{"compound": "H-containing amorphous SiOCN (11 at.% H, simulated as Si₄₀O₄₀N₁₈C₁₀H₁₄)", "system": "one CO molecule, at one cell's bottleneck, in a ring of 11 Si, 1 C, 3 N and 7 O atoms, centred 2.24 Å from the nearest atom of the undisturbed glass, closest contact C to H 2.34 Å", "method": "PBE0-D3(BJ) on r2SCAN+rVV10 geometries", "remark": "not checked against measurements; the glass is a bond-switching model; for the intact gas, which may also react with the glass", "permeation activation energy E_P (maximum along the most favorable pathway through the glass, measured from the free gas) [eV]": 0.10, "migration barrier from the lowest-energy site to the highest saddle point on the most favorable path through the glass [eV]": 0.48}
{"compound": "gas-phase reaction AlH3(N(CH3)3) → AlH3 + N(CH3)3", "method": "a collision-limit estimate on r2SCAN-D4//PBE0-D3(BJ) with Lindemann falloff", "remark": "not checked against measurements", "log10 of the upper limit to the rate constant in s⁻¹ at 300 °C in 100 Pa of N₂": 4.1}
{"compound": "gaseous MgC11H21NO3 in the saturated vapor over solid Mg2(dmamp)2(acac)2", "system": "molecular crystal, space group P-1, 1 formula unit per primitive cell", "method": "PBE0-D4//rev-vdW-DF2", "remark": "the same calculation in rev-vdW-DF2 missed its lab check on differences between like compounds; melting and decomposition are ignored; this method overstates metal-organics' vapor pressures, on average over tenfold", "mol. frac. at temp. where VP is 1 Torr": 2.5e-10}
{"compound": "gaseous PF3", "system": "10 Pa mixed with 100 Pa of N₂", "method": "unimolecular rate theory on ωB97M(2)//PBE0-D3(BJ)", "remark": "the same calculation in ωB97M-V missed its lab check on main-group rates", "upper bound on the total one-step unimolecular decomposition rate constant, as log10(k/s⁻¹), at 100 °C": -62.0, "upper bound on the total one-step unimolecular decomposition rate constant, as log10(k/s⁻¹), at 200 °C": -46.1, "upper bound on the total one-step unimolecular decomposition rate constant, as log10(k/s⁻¹), at 300 °C": -35.9, "upper bound on the total one-step unimolecular decomposition rate constant, as log10(k/s⁻¹), at 400 °C": -28.7}